SnSi₂O₆ in C2 (uniaxial strain ∥ [100]: -1%) was studied in rigid-ion Morse (force field), where its energy relative to the unstrained cell equals 0.208 meV/atom and its uniaxial stress, positive in tension equals -0.410 GPa.
W₃MoO₁₂ in I4mm (uniaxial strain ∥ [001]: +0.8%) was studied in r2SCAN meta-GGA, where its energy relative to the unstrained cell equals 0.261 meV/atom and its uniaxial stress, positive in tension equals 0.987 GPa.
Within SevenNet-0+D3(BJ) (machine-learned potential), Sn₃SSe₅ in P3m1 (biaxial ε_∥ = -1%, (0001) plane) is found to have an energy relative to the unstrained cell of 1.589 meV/atom and a mean in-plane stress, positive in tension of -1.053 GPa.
Within PET-OMat-S (machine-learned potential), AlTaO₄ in Cmc2₁ (uniaxial strain ∥ [001]: +3%) is found to have an energy relative to the unstrained cell of 3.493 meV/atom and a uniaxial stress, positive in tension of 3.116 GPa.
K₄ZnCSe in R3m (biaxial ε_∥ = -2%, (0001) plane) was studied in PET-OMat-S (machine-learned potential), where its energy relative to the unstrained cell equals 3.009 meV/atom and its mean in-plane stress, positive in tension equals -0.767 GPa.
Within DFT (PBEsol), monoclinic ZrO₂ in P2₁/c (uniaxial strain ∥ [010]: +1.5%) is found to have an energy relative to the unstrained cell of 2.018 meV/atom and a uniaxial stress, positive in tension of 3.798 GPa.
HfAsI in P3m1 (biaxial ε_∥ = +2%, (0001) plane) was studied in PBE+D3(BJ), where its energy relative to the unstrained cell equals 6.919 meV/atom and its mean in-plane stress, positive in tension equals 2.002 GPa.
RbC8 in P6/mmm (-1.5% biaxial strain in the (0001) plane) was studied in CHGNet 0.3.0 (machine-learned potential), where its energy relative to the unstrained cell equals 11.09 meV/atom and its mean in-plane stress, positive in tension equals -8.203 GPa.
K₂PdCl₄ in P4/mmm (biaxial ε_∥ = +3.6%, (100) plane) was studied in DFT (PBEsol), where its energy relative to the unstrained cell equals 6.073 meV/atom and its mean in-plane stress, positive in tension equals 0.979 GPa.
BaCdBiF in P4/nmm (+2% uniaxial strain along [001]) was studied in DFT (PBE), where its energy relative to the unstrained cell equals 0.891 meV/atom and its uniaxial stress, positive in tension equals 0.516 GPa.
Within DFT (PBE), wurtzite GaP (biaxial ε_∥ = -0.75%, (0001) plane) is found to have an energy relative to the unstrained cell of 1.518 meV/atom and a mean in-plane stress, positive in tension of -1.447 GPa.
Within SevenNet-0 (machine-learned potential), NdPd₂Si₂ in I4/mmm ((001) biaxial strain, ε_∥ = +2.4%, ε_⊥ = 0) is found to have an energy relative to the unstrained cell of 16.41 meV/atom and a mean in-plane stress, positive in tension of 5.767 GPa.
calcite-type InBO₃ (biaxial ε_∥ = -1%, (0001) plane) was studied in DFT (PBEsol), where its energy relative to the unstrained cell equals 2.259 meV/atom and its mean in-plane stress, positive in tension equals -3.220 GPa.
Within DFT (PBEsol), SiCO₄ in P2 (biaxial ε_∥ = -2.4%, (010) plane) is found to have an energy relative to the unstrained cell of 9.704 meV/atom and a mean in-plane stress, positive in tension of -6.823 GPa.
Within PET-OMat-S (machine-learned potential), a sheet of TaWTe₄ (-2% equibiaxial in-plane strain) is found to have an energy relative to the unstrained cell of 7.867 meV/atom and a mean in-plane stress, positive in tension of -1.810 N/m.
Within GFN1-xTB (tight binding), ScGa₃O₆ in Cm (biaxial ε_∥ = +2.4%, (001) plane) is found to have an energy relative to the unstrained cell of 8.703 meV/atom and a mean in-plane stress, positive in tension of 5.470 GPa.
diamond (C) (biaxial ε_∥ = +0.5%, (111) plane) was studied in DFT (PBEsol), where its energy relative to the unstrained cell equals 1.044 meV/atom and its mean in-plane stress, positive in tension equals 6.245 GPa.
Within PET-MAD-S 1.6 (machine-learned potential), Ti₂NbCo₉ in Cmmm (uniaxial strain ∥ [100]: +3.6%) is found to have an energy relative to the unstrained cell of 12.86 meV/atom and a uniaxial stress, positive in tension of 9.602 GPa.
delafossite CuAlO2 in R-3m (+1.6% biaxial strain in the (0001) plane, other dimensions held) was studied in DFT (PBEsol), where its energy relative to the unstrained cell equals 5.358 meV/atom and its mean in-plane stress, positive in tension equals 5.620 GPa.
monoclinic HfO₂ ((001) biaxial strain, ε_∥ = +2.4%, ε_⊥ = 0) was studied in MACE-MPA-0 (machine-learned potential), where its energy relative to the unstrained cell equals 20.34 meV/atom and its mean in-plane stress, positive in tension equals 10.83 GPa.
Within PET-OMAD-S (machine-learned potential), kesterite Cu₂ZnSnSe₄ (uniaxial strain ∥ [110]: +1%) is found to have an energy relative to the unstrained cell of 0.445 meV/atom and a uniaxial stress, positive in tension of 0.643 GPa.
GeSi₅ in C2/m (uniaxial strain ∥ [010]: -2%) was studied in GFN1-xTB (tight binding), where its energy relative to the unstrained cell equals 3.401 meV/atom and its uniaxial stress, positive in tension equals -2.478 GPa.
Within MACE-MPA-0 (machine-learned potential), mikasaite (Fe₂S₃O₁₂) (biaxial ε_∥ = -1%, (0001) plane) is found to have an energy relative to the unstrained cell of 0.617 meV/atom and a mean in-plane stress, positive in tension of -0.713 GPa.
Within DFT (PBE), In₂Al₂AsSb₃ in Pmm2 (biaxial ε_∥ = +1.6%, (100) plane) is found to have an energy relative to the unstrained cell of 4.360 meV/atom and a mean in-plane stress, positive in tension of 1.249 GPa.
Within CHGNet 0.3.0 (machine-learned potential), Ag₂PdSn in Pm (biaxial ε_∥ = -1%, (100) plane) (remark: doubtful: it relaxed to a cell whose proportions differ from the given one's by over 8%) is found to have an energy relative to the unstrained cell of 0.818 meV/atom and a mean in-plane stress, positive in tension of -0.634 GPa.
Within DFT (PBEsol), Cd₃Se₂Te in Cmc2₁ (biaxial ε_∥ = +1%, (010) plane) is found to have an energy relative to the unstrained cell of 1.252 meV/atom and a mean in-plane stress, positive in tension of 0.786 GPa.
Within DFT (PBEsol), Si₅C₃Ge₂ in I-4m2 (biaxial ε_∥ = -3%, (001) plane) (remark: doubtful) is found to have an energy relative to the unstrained cell of 17.05 meV/atom.
Within SCAN, SnSi₃O₈ in Cmmm (uniaxial strain ∥ [100]: -1.2%) is found to have an energy relative to the unstrained cell of 2.244 meV/atom and a uniaxial stress, positive in tension of -6.360 GPa.
Sr₂TiRuO₆ in I4/m (uniaxial strain ∥ [001]: -1.5%) was studied in SevenNet-0 (machine-learned potential), where its energy relative to the unstrained cell equals 1.617 meV/atom and its uniaxial stress, positive in tension equals -2.826 GPa.
NaLiNb₂O₆ in R3 (uniaxial strain ∥ [0001]: +2%) was studied in DFT (PBEsol), where its energy relative to the unstrained cell equals 2.246 meV/atom and its uniaxial stress, positive in tension equals 3.435 GPa.
Mg₂STe in P3m1 (biaxial ε_∥ = -1%, (0001) plane) was studied in DFT (PBEsol), where its energy relative to the unstrained cell equals 1.110 meV/atom and its mean in-plane stress, positive in tension equals -0.654 GPa.
Within SevenNet-0 (machine-learned potential), InAlSb₂ in P3m1 (biaxial ε_∥ = +2.4%, (0001) plane) is found to have an energy relative to the unstrained cell of 7.913 meV/atom and a mean in-plane stress, positive in tension of 1.604 GPa.